First-principles data

InGaSeTe in P42/mcm / PBEsol / D<sub>calc</sub>: 6.174 g/cm³ / mean nearest-neighbor separation: 2.726 Å / a: 8.065 Å / unit-cell edge length c: 6.469 Å
cubic perovskite potassium niobium oxide, [111] axis strained uniaxially by +1.2% / PET-MAD-S 1.6 (machine-learned potential) (remark: without LO-TO splitting) / top zone-centre optical mode: 451 cm^-1 [expt.: unstrained KNbO3 (cubic, Pm-3m): highest zone-centre phonon 815 cm⁻¹ (1180 K, LO3 mode, IR reflectance)]
InScN2 in P3m1 / SevenNet-0 (machine-learned potential) / lowest ω<sub>opt</sub>(Γ) (< 0 if imaginary): 113.1 cm^-1
1T-NiTe2 in P-3m1, +2% biaxial strain in the (0001) plane, other dimensions held / PBE+D3(BJ) / lowest ω<sub>opt</sub>(Γ) (< 0 if imaginary): 72.37 cm^-1
GeCrTe3, sheet, +4% biaxial strain in its plane / PBE / theoretical bandgap energy: 0.78 eV
HfZrSn2O8 in Pmmm / PBE / bulk modulus: 186 GPa
molybdenum(IV) sulfide, atomically thin sheet, +1.2% equibiaxial in-plane strain / HSE06@PBE / E<sub>vac</sub> − E<sub>CBM</sub>: 4.14 eV
CdAl<sub>2</sub>SiO<sub>6</sub> in P-6m2 / PBEsol / D<sub>calc</sub>: 4.290 g/cm³ / mean nearest-neighbor separation: 1.849 Å / a: 3.241 Å / unit-cell edge length c: 12.36 Å / mean Al-site bond distance (CN = 6): 2.086 Å
SbInSe2Te, sheet, +0.5% biaxial strain in its plane / HSE06@PBE / theoretical bandgap energy: 0.70 eV
W<sub>3</sub>MoS<sub>4</sub>Se<sub>4</sub> in Pm / GFN1-xTB (tight binding) / atomic volume: 18.0 Å3/atom
zirconium vanadium nitride (ZrVN<sub>2</sub>) in P4/mmm, [110] axis strained uniaxially by +1.5% / PBE / density of states within about 0.2 eV of the Fermi energy: 0.726 states/eV per atom / average electron speed at the Fermi level: 3.920 10⁵ m/s / spin polarisation in the vicinity of the Fermi level: 42.89 % / maximum site-projected spin moment: 1.051 Bohr magnetons
zinc tin oxide (ZnSnO<sub>2</sub>) in P4mm, P = 2 GPa / HSE06@PBE / theoretical minimum direct energy gap: 2.324 eV
Al<sub>4</sub>As<sub>3</sub>Sb in R3m / PBEsol / transverse wave speed c<sub>T</sub> in a polycrystalline solid: 3.053 km/s / Debye temperature from elastic constants: 348.5 K
R-niobia, -2% (001) biaxial strain / WC (remark: doubtful: the result may owe much to the strain of another method's geometry) / theoretical minimum direct energy gap: 3.210 eV [expt.: unstrained Nb2O5 (orthorhombic, Pbam): band gap 3.5 eV]
Ga<sub>4</sub>Te<sub>2</sub>SeS, atomically thin sheet / r2SCAN (remark: doubtful) / ionisation energy: 5.12 eV
ScGe<sub>2</sub>NbO<sub>8</sub> in I-4, [001] axis strained uniaxially by +2% / MACE-MPA-0 (machine-learned potential) / strain energy: 2.242 meV/atom / uniaxial stress (tension positive): 3.380 GPa
tin magnesium oxide (SnMgO<sub>2</sub>) in Pm / PBE (remark: doubtful) / orientationally averaged effective hole mass (harmonic average): 4.956 m_0
V-W compound V<sub>2</sub>W<sub>3</sub> in C2/m, [001] axis strained uniaxially by +1.2% / PBEsol / a: 12.54 Å / lattice parameter b: 4.326 Å / unit-cell edge length c: 2.733 Å / D<sub>calc</sub>: 14.80 g/cm³ / mean nearest-neighbor separation: 2.599 Å / shortest bond length from V to its first coordination sphere: 2.585 Å
GeBi<sub>2</sub>Te<sub>4</sub> in I-4m2 / LDA / D<sub>calc</sub>: 7.479 g/cm³ / mean nearest-neighbor separation: 2.981 Å / a: 6.096 Å / unit-cell edge length c: 11.96 Å / mean Bi-site bond distance (CN = 6): 3.067 Å [expt.: GeBi2Te4 (hexagonal, R-3m): density 7.54 g/cm³]
HfZr<sub>5</sub>C<sub>3</sub>N<sub>3</sub> in Cm / r2SCAN / E<sub>f</sub>: -1.60 eV/atom
Cu-Sn compound Cu<sub>3</sub>Sn in P6<sub>3</sub>/mmc, uniaxial strain ∥ [1-100]: +3%, transverse dimensions constant / r2SCAN (remark: doubtful: the k-mesh, or the interpolation on it, may be too coarse) / strain energy: 5.376 meV/atom
Ru3Ge in Pm-3m / PBEsol / density of states within about 0.2 eV of the Fermi energy: 1.768 states/eV per atom / average electron speed at the Fermi level: 2.506 10⁵ m/s
titanium molybdenum tantalum oxide (TiMo<sub>2</sub>TaO<sub>8</sub>) in Pmm2 / r2SCAN+rVV10 / density of states within about 0.4 eV of the Fermi energy: 0.328 states/eV per atom
Cs<sub>2</sub>Pt<sub>3</sub>S<sub>2</sub>Se<sub>2</sub> in Fmm2 / LDA (remark: doubtful) / m<sub>e</sub>*: 0.95 m_0
As2Se3 in C2/m, +2% biaxial strain in the (100) plane, other dimensions held / PBE+D3(BJ) / strain energy: 6.127 meV/atom / average in-plane stress (tensile positive): 2.029 GPa
calcium scandium oxide (Ca<sub>2</sub>Sc<sub>2</sub>O<sub>5</sub>) in Ima2 / r2SCAN / E<sub>f</sub>: -3.49 eV/atom
Au-Ag-Cu-Al compound Au<sub>3</sub>Ag<sub>2</sub>Cu<sub>2</sub>Al<sub>2</sub> in P3m1 / PET-OMat-S (machine-learned potential) / atomic volume: 15.9 Å3/atom
Pt-Cu-Al compound PtCu<sub>2</sub>Al in R-3m / LAK / E<sub>f</sub>: -0.19 eV/atom
calcite-type ferric borate / PBE (remark: not the ground state) / net magnetization: 1.00 μ_B/atom
platinum palladium germanide (PtPd<sub>3</sub>Ge<sub>4</sub>) in Pm, -3% (001) biaxial strain / MACE-MPA-0 (machine-learned potential) / atomic volume: 16.2 Å3/atom
HfZrN2 in Fdd2 / PET-OMat-S (machine-learned potential) / E<sub>f</sub>: -1.77 eV/atom
Si<sub>2</sub>CGe in R3m, [11-20] axis strained uniaxially by +0.75% / revPBE / density of states within about 0.2 eV of the Fermi energy: 0.201 states/eV per atom